Computed values

According to HSE06, a Si dangling bond (backed by two O and one Si) with added NH2 near the interface of SiO2 on Si(110) (1.4 Å into the amorphous SiO2 from interface 1) (remark: one site in one model; the site was built around H, so may be tight; a lower structure may be missing; not checked against measurements) has a passivation reaction energy (negative if exothermic) exchanging atoms with N2 molecules and H2 molecules (Fermi level at mid-gap of Si) of -2.80 eV and a ΔE_pass (from NH3, 1/2 H2 released, EF at Si midgap, negative if exothermic) of -1.69 eV. According to HISS, an O vacancy with added NH near the interface of amorphous Al2O3 on amorphous InGaZnO4 (0.7 Å into the amorphous InGaZnO4 from interface 2) (remark: one site in one model; a lower structure may be missing; the passivant doesn't stay bonded at the defect; includes a wider rearrangement of the stack; not checked against measurements) has a passivation energy relative to N2 and H2 molecular reservoirs (negative = exothermic), EF at midgap of amorphous InGaZnO4 of 0.87 eV and a passivation reaction energy ΔE (reactant NH3, product H2, negative if exothermic), EF at amorphous InGaZnO4 midgap of 2.10 eV.